compound, space group, system, functional, result
Ca2NiZn7, "P-4m2, #115", "neutral calcium-site vacancy, 30-atom cell", r²SCAN, average outward displacement of the defect's nearest neighbors -0.012 Å; greatest distance moved by any host atom 0.272 Å
Al3As7Ga5Sb, "Pm, #6", -, LDA, calculated max. energy gap near EF 0.361 eV; calculated occupied-unoccupied gap 0.361 eV